formula & symmetry & case & theory & remark & result \\
\hline
layered perovskite BaLa$_{2}$In$_{2}$O$_{7}$ (1 0 0) & - & terminated by a half layer of O, with 2 O beneath, from the bulk band edges & HSE06 hybrid DFT & - & IP 6.63 eV \\
Al2 In1 P3 & Cc & P on the In site (P$_{In}$) & r2SCAN with HSE06 band edges & further charges may be stable & number of unpaired electrons (q = +2) 0.00; number of unpaired electrons (q = +1) 1; number of unpaired electrons (q = 0) 0.00 \\
As4 Ca3 In2 & Pnnm & Gd dopant on a Ca site (Gd$_{Ca}$), on the 2a site, fractional coordinates 0, 0, 0 & HSE06 hybrid DFT & 4f levels left out & (0/+) donor level above the valence band 0.88 eV; donor ionization energy (0/+) 0.00 eV \\
monoclinic hafnia & P2$_{1}$/c & Zr dopant on a Hf site paired with interstitial Li (Zr$_{Hf}$–Li$_{i}$) & HSE06 hybrid DFT & some electrons of Zr_Hf–Li_i(0) may be the host's own & binding energy of the complex (positive means attraction) for Zr$_{Hf}^{×}$ + Li$_{i}^{×}$ ⇌ (Zr$_{Hf}$–Li$_{i}$)$^{×}$ 0.28 eV \\